Calculated properties

CuKCs4O2Se in P4/mmm, neutral Cu on the Se site (Cu_Se), relative to the pure elements, supercell of 36 atoms / r2SCAN+D3(BJ) / formation energy 5.4 eV